Crystal, Symmetry, Theory, Remark, Formation enthalpy [eV per atom], observed
O3W, "Cc, no. 9", LDA, doubtful: it includes the strain energy of another functional's geometry, -2.51, O3W (P21/c): formation enthalpy -196.3 kcal/mol
Nb3S4, P-3m1, vdW-DF, doubtful: it includes the strain energy of another functional's geometry, -1.13, -